DFT results

| Crystal | Symmetry | Method | Real part of the dielectric constant at a wavelength of 633 nm | Optical dielectric constant (imaginary part, 633 nm) |
|---|---|---|---|---|
| Y2C2Se | C2/c | r2SCAN | 2.0 | 3.9 |
| La5Ni6Al11 | Cmmm | r2SCAN | -1.9 | 24 |
| ordered Zr0.5Ti0.5Ni | Amm2 | r2SCAN | 2.0 | 22 |
| SrPtBi | Pnma | r2SCAN+rVV10 | 5.4 | 12 |
| LaPt2Zn5 | Immm | r2SCAN | -15 | 16 |
| Sc3Ru2Pd | P4/mmm | r2SCAN | -1.4 | 13 |
| Pd5AuP2 | Immm | r2SCAN | -7.9 | 14 |
| ordered Zr0.5Ti1.5CSb | P3m1 | r2SCAN | -3.6 | 20 |
| BiU3N4 | P4/mmm | r2SCAN | 9.6 | 14 |
| TiTaN | P3m1 | r2SCAN | 4.7 | 21 |
| NbNi4Cu | F-43m | r2SCAN | -7.7 | 23 |
| Y3Ir3Zn | Cmcm | r2SCAN | -1.6 | 18 |
| VFeCoZn | F-43m | r2SCAN | 8.1 | 27 |
| MgIrPdGa | F-43m | r2SCAN | -6.0 | 13 |
| CaPtIn4 | Cmcm | r2SCAN | -9.9 | 25 |
| Ba2Ir5B4 | Fmmm | r2SCAN | 6.0 | 18 |
| Ni8PtP2 | Cm | r2SCAN | -6.8 | 20 |
| WPt6Au | P4/mmm | r2SCAN | -10 | 46 |
| Y2PdAu3Ge4 | P-4m2 | r2SCAN | -2.8 | 20 |
| Pd5SnP | P4/mmm | r2SCAN | -3.0 | 26 |
| Ni3AgZn4 | R-3m | r2SCAN | -6.2 | 10 |
| Sr3In4Bi4 | Immm | r2SCAN+rVV10 | 3.6 | 21 |
| ordered Zr0.2Ti0.8Ru | P4/mmm | r2SCAN | 21 | 36 |
| TaNb2Mo | F-43m | r2SCAN | -2.6 | 19 |
| BiOTeSe2 | P4/nmm | r2SCAN | 1.5 | 7.4 |
| In6Sn5 | C2/m | r2SCAN | -33 | 24 |
| LaYAuSi3 | Fmmm | r2SCAN | 6.2 | 22 |
| Ni4BP | P4/mmm | r2SCAN | -4.7 | 16 |
| CePt | Cmcm | r2SCAN | 7.1 | 13 |
| Ti5CrFe4 | P4/mmm | r2SCAN | 18 | 34 |
| Zr4Ni7Ge6 | Im-3m | r2SCAN | 4.1 | 21 |
| Ca2Pd2Al | Immm | r2SCAN | -7.1 | 8.9 |